Computed values

Q: What does PET-OMat-S (machine-learned potential) give for FeCu4CoAl6 (No. 38)?
A: The bulk modulus B0 is 130 GPa.

Q: What does EAM (force field) give for Cu4Al3 (No. 146)?
A: The bulk modulus B0 is 150 GPa.

Q: What does PET-OMat-S (machine-learned potential) give for Cu6In2SnSb (P-6m2)?
A: The bulk modulus B0 is 80 GPa.

Q: What does MACE-MPA-0 (machine-learned potential) give for TiHfCr (No. 74)?
A: The bulk modulus B0 is 138 GPa.

Task: estimate the PBEsol result for LiGeBiSe3 (No. 156).
Answer: bulk modulus B0 45 GPa

Task: estimate the PBEsol+D3(BJ) result for Al2SeSCl2 (No. 6).
Answer: bulk modulus B0 30 GPa

Task: estimate the rev-vdW-DF2 result for Pt3SSe5 (No. 157).
Answer: bulk modulus B0 58 GPa

Task: estimate the LDA result for CuZrP2 (No. 129).
Answer: bulk modulus B0 159 GPa

Q: What does PBEsol give for Sc3Pd2Ga4 (No. 174)?
A: The bulk modulus B0 is 110 GPa.

Q: What does SevenNet-0 (machine-learned potential) give for K2CdH4 (No. 139) (cell parameters taken from K2MgH4)?
A: The bulk modulus B0 is 29 GPa.

Q: What does PET-OMat-S (machine-learned potential) give for TaCrGe (P-62m)?
A: The bulk modulus B0 is 208 GPa.

Task: estimate the PET-OMat-S (machine-learned potential) result for V4Mo3Rh (P4/mmm).
Answer: bulk modulus B0 214 GPa

Task: estimate the PBEsol result for Ta2TiGe3C6 (No. 156).
Answer: bulk modulus B0 184 GPa

Task: estimate the PBEsol result for Y4SiPTe2 (No. 74).
Answer: bulk modulus B0 73 GPa

Q: What does r2SCAN give for Sc2SbPO6 (R3m)?
A: The bulk modulus B0 is 92 GPa.

Task: estimate the PET-OMat-S (machine-learned potential) result for Mn2Pb3Se3Te2 (No. 166).
Answer: bulk modulus B0 47 GPa

Task: estimate the PBEsol result for RbAg2TlSe2 (No. 164).
Answer: bulk modulus B0 36 GPa

Q: What does PET-MAD-S 1.6 (machine-learned potential) give for RbKZnTe (F-43m) (on the lattice of RbKHgTe)?
A: The bulk modulus B0 is 15 GPa.

Q: What does PET-OMAD-S (machine-learned potential) give for Mg4Au3Pb (R-3m)?
A: The bulk modulus B0 is 67 GPa.

Task: estimate the PET-MAD-S 1.6 (machine-learned potential) result for VWCN (P3m1).
Answer: bulk modulus B0 291 GPa

Task: estimate the HSEsol result for TiFeGa (I4mm) (on the lattice of VFeGa).
Answer: bulk modulus B0 264 GPa

Q: What does PET-MAD-S 1.6+D3(BJ) (machine-learned potential) give for BiTeF (No. 186)?
A: The bulk modulus B0 is 32 GPa.

Q: What does PET-OMat-S (machine-learned potential) give for Rh2MnSe6 (No. 12)?
A: The bulk modulus B0 is 77 GPa.

Task: estimate the PET-OMAD-S (machine-learned potential) result for Au2Cu4Sn3 (No. 12).
Answer: bulk modulus B0 93 GPa

Task: estimate the PET-OMat-S (machine-learned potential) result for RhCu5 (Cmmm).
Answer: bulk modulus B0 158 GPa

Task: estimate the HSE06+D3(BJ) result for Zr3Se2 (I4/mmm).
Answer: bulk modulus B0 106 GPa

Task: estimate the PBEsol result for ZrPd3 (No. 221).
Answer: bulk modulus B0 197 GPa

Q: What does MACE-MPA-0 (machine-learned potential) give for MnPd2Ga (No. 225)?
A: The bulk modulus B0 is 152 GPa.

Q: What does r2SCAN give for TaAg3 (No. 225)?
A: The bulk modulus B0 is 152 GPa.

Task: estimate the SevenNet-l3i5 (machine-learned potential) result for Ti3Ga5 (No. 47).
Answer: bulk modulus B0 103 GPa

Q: What does r2SCAN+D3(BJ) give for C34H24Se2 (No. 15)?
A: The bulk modulus B0 is 13 GPa.

Task: estimate the PBEsol result for V11Mo (Immm).
Answer: bulk modulus B0 204 GPa